an isolated pair of neutral Sr and Ta atoms, lowest electronic state found, head-on collision, by centre-of-mass energy
functional: scalar-relativistic Hartree-Fock
remark: not checked against measurements
minimum interatomic separation R_min in a collision at 300 eV: 0.942 Å
minimum interatomic separation R_min in a collision at 1000 eV: 0.693 Å
minimum interatomic separation R_min in a collision at 3000 eV: 0.512 Å

Na + Pb system (two neutral atoms in free space), lowest-energy state found, zero impact parameter, as a function of c.m. collision energy
functional: scalar-relativistic LDA
remark: not checked against measurements; lacks spin-orbit coupling, which matters here
minimum interatomic separation R_min in a collision at 1 eV: 2.043 Å
minimum interatomic separation R_min in a collision at 3 eV: 1.871 Å
minimum interatomic separation R_min in a collision at 10 eV: 1.595 Å
minimum interatomic separation R_min in a collision at 30 eV: 1.319 Å
minimum interatomic separation R_min in a collision at 100 eV: 1.037 Å

Ar + La system (two neutral atoms in free space), lowest-energy state found, zero impact parameter, as a function of c.m. collision energy
functional: scalar-relativistic r2SCAN
remark: not checked against measurements
minimum interatomic separation R_min in a collision at 300 eV: 0.862 Å
minimum interatomic separation R_min in a collision at 1000 eV: 0.598 Å
minimum interatomic separation R_min in a collision at 3000 eV: 0.4093 Å

an isolated pair of neutral K and Lu atoms, lowest electronic state found, head-on collision, by centre-of-mass energy
functional: scalar-relativistic Hartree-Fock
remark: not checked against measurements
minimum interatomic separation R_min in a collision at 1 eV: 2.674 Å
minimum interatomic separation R_min in a collision at 3 eV: 2.274 Å
minimum interatomic separation R_min in a collision at 10 eV: 1.829 Å
minimum interatomic separation R_min in a collision at 30 eV: 1.459 Å
minimum interatomic separation R_min in a collision at 100 eV: 1.103 Å
minimum interatomic separation R_min in a collision at 300 eV: 0.837 Å

Ne + Ga system (two neutral atoms in free space), lowest-energy state found, zero impact parameter, as a function of c.m. collision energy
functional: scalar-relativistic Hartree-Fock
remark: not checked against measurements
minimum interatomic separation R_min in a collision at 1 eV: 2.035 Å
minimum interatomic separation R_min in a collision at 3 eV: 1.667 Å
minimum interatomic separation R_min in a collision at 10 eV: 1.342 Å
minimum interatomic separation R_min in a collision at 30 eV: 1.102 Å
minimum interatomic separation R_min in a collision at 100 eV: 0.862 Å
minimum interatomic separation R_min in a collision at 300 eV: 0.634 Å

an isolated pair of neutral C and Ne atoms, lowest electronic state found, head-on collision, by centre-of-mass energy
functional: scalar-relativistic CCSD(T)
remark: not checked against measurements
minimum interatomic separation R_min in a collision at 1 eV: 1.688 Å
minimum interatomic separation R_min in a collision at 3 eV: 1.366 Å
minimum interatomic separation R_min in a collision at 10 eV: 1.037 Å
minimum interatomic separation R_min in a collision at 30 eV: 0.808 Å
minimum interatomic separation R_min in a collision at 100 eV: 0.594 Å
minimum interatomic separation R_min in a collision at 300 eV: 0.420 Å

W + Tl system (two neutral atoms in free space), lowest-energy state found, zero impact parameter, as a function of c.m. collision energy
functional: scalar-relativistic r2SCAN
remark: not checked against measurements
minimum interatomic separation R_min in a collision at 300 eV: 1.027 Å
minimum interatomic separation R_min in a collision at 1000 eV: 0.782 Å
minimum interatomic separation R_min in a collision at 3000 eV: 0.590 Å

an isolated pair of neutral In and Bi atoms, lowest electronic state found, head-on collision, by centre-of-mass energy
functional: scalar-relativistic LDA
remark: not checked against measurements
minimum interatomic separation R_min in a collision at 300 eV: 1.035 Å
minimum interatomic separation R_min in a collision at 1000 eV: 0.776 Å
minimum interatomic separation R_min in a collision at 3000 eV: 0.570 Å

an isolated pair of neutral As and Lu atoms, lowest electronic state found, head-on collision, by centre-of-mass energy
functional: scalar-relativistic ωB97M-V
remark: not checked against measurements
minimum interatomic separation R_min in a collision at 1 eV: 1.916 Å
minimum interatomic separation R_min in a collision at 3 eV: 1.829 Å
minimum interatomic separation R_min in a collision at 10 eV: 1.643 Å
minimum interatomic separation R_min in a collision at 30 eV: 1.406 Å
minimum interatomic separation R_min in a collision at 100 eV: 1.134 Å
minimum interatomic separation R_min in a collision at 300 eV: 0.893 Å

Re + Au system (two neutral atoms in free space), lowest-energy state found, zero impact parameter, as a function of c.m. collision energy
functional: scalar-relativistic PBE0
remark: not checked against measurements
minimum interatomic separation R_min in a collision at 1000 eV: 0.777 Å
minimum interatomic separation R_min in a collision at 3000 eV: 0.588 Å

F + Br system (two neutral atoms in free space), lowest-energy state found, zero impact parameter, as a function of c.m. collision energy
functional: scalar-relativistic ωB97M-V
remark: not checked against measurements
minimum interatomic separation R_min in a collision at 1000 eV: 0.4298 Å
minimum interatomic separation R_min in a collision at 3000 eV: 0.2807 Å

Ne + Si system (two neutral atoms in free space), lowest-energy state found, zero impact parameter, as a function of c.m. collision energy
functional: scalar-relativistic r2SCAN
remark: not checked against measurements
minimum interatomic separation R_min in a collision at 1 eV: 1.834 Å
minimum interatomic separation R_min in a collision at 3 eV: 1.529 Å
minimum interatomic separation R_min in a collision at 10 eV: 1.233 Å
minimum interatomic separation R_min in a collision at 30 eV: 1.001 Å
minimum interatomic separation R_min in a collision at 100 eV: 0.773 Å
minimum interatomic separation R_min in a collision at 300 eV: 0.557 Å